Computed values

With PBEsol, we obtain for orthorhombic ordered Zn0.5Cd0.5Se0.5Te0.5 (space group No. 25) (ε_[010] = -2%, uniaxial) a calculated smallest direct gap of 0.522 eV.
Calculations on tetragonal Fe5Co2PtNi2 (space group No. 123) (pressurized to 6 GPa) with PBE yield a volume of 11.7 Å³ per atom.
Calculations on B2 ErZn (space group No. 221) (uniaxial strain ∥ [110]: +2%, transverse dimensions constant) with PBEsol yield a net moment of 1.19 μB per atom.
With rSCAN, we obtain for tetragonal Ti2HgN2 (space group No. 99) (remark: doubtful: it includes the strain energy of another functional's geometry) an energy of formation of -0.99 eV per atom.
Calculations on tetragonal NaLaZr2O6 (space group No. 123) with PBEsol yield a volume of 13.8 Å³ per atom.
With PET-OMat-S+D3(BJ) (machine-learned potential), we obtain for monoclinic HfSSe (space group No. 10) (ε_[001] = -1%, uniaxial) a lowest optical phonon at the zone centre (negative if imaginary) of 58.91 cm⁻¹.
With LDA, we obtain for tetragonal ordered Cd0.5Zn0.5O (space group No. 115) ((001)-plane biaxial strain: +1.2%) (remark: without LO-TO splitting) a top optical phonon of 515 cm⁻¹.
With PBE0, we obtain for tetragonal Ag3ScF2Cl4 (space group No. 139) a calculated smallest direct gap of 5.074 eV.